- unsupported (100) nanosheet comprising 8 cationic layers of t-Hf₀.₅Zr₀.₅O₂ (P42/nmc), 3.6 x 3.6 x 5.2 Å reference cell for hkl, interleaved Hf and Zr planes, top and bottom surfaces each with 3 HF adsorbed per 37 Å² cell: r²SCAN+rVV10 (remark: not checked against measurements; it may have no barrier to the lower form; sensitive to the arrangement of H; only metastable; the k-mesh can miss a band edge) electron affinity from the bulk band edge for the surface with the higher vacuum level 3.08 eV, E_ea relative to the bulk conduction-band edge (face with the lower vacuum energy) 2.57 eV